Simulation summary

formula & system & functional & remark & areal density of N(film)–V(electrode) contacts [per nm²] & shortest N(film)–V(electrode) distance [Å] & average N(film)–V(electrode) contact distance [Å] & areal density of Al(film)–V(electrode) contacts [per nm²] & shortest Al(film)–V(electrode) distance [Å] & average Al(film)–V(electrode) contact distance [Å] \\
\hline
shorted thin-film capacitor of wurtzite-structured Al0.86Sc0.14N(0001) with V-terminated VN(111) as top and bottom electrodes & 8 cation planes thick, ordered alloy with zigzag chains of the rarer cation, rock-salt VN strained to fit the film, abrupt single-domain model, at the interface that the polarization points away from & r2SCAN+rVV10 & not checked against measurements & 19.7 & 2.07 & 2.21 & 21.4 & 2.54 & 2.87 \\